| compound | space group | functional | hot-electron lifetime at 2 eV (G0W0) [fs] | inelastic mean free path of electrons at 2 eV from one-shot GW [nm] | inelastic mean free path of electrons at 5 eV from one-shot GW [nm] | G0W0 quasiparticle lifetime of holes 2 eV below the Fermi level [fs] | inelastic scattering length of holes at 2 eV in the G0W0 approximation [nm] |
|---|---|---|---|---|---|---|---|
| Bi$_4$Sb$_3$Te | No. 6 | G₀W₀@r²SCAN | 8.7 | 10.2 | 2.0 | 14.7 | 13.9 |